The point defect Mnᵢ in ordered Hf₀.₅Ti₀.₅N (space group R3̄m, no. 166) was studied in r2SCAN (remark: with the framework broken), where its binding energy of one added Mn atom equals -5.62 eV.
The point defect Mnᵢ in Al₆MgO₁₀ (space group Cm, no. 8) was studied in r2SCAN (remark: with the framework broken), where its binding energy of one added Mn atom equals -4.11 eV.
The point defect Mnᵢ in SnPb₃Te₄ (space group P4/mmm, no. 123) was studied in r2SCAN+rVV10, where its binding energy of one added Mn atom equals -1.27 eV, its volume that one added Mn atom takes up equals 19.5 Å³ and its change of the cell's net moment with one Mn atom added equals 3.5 μB.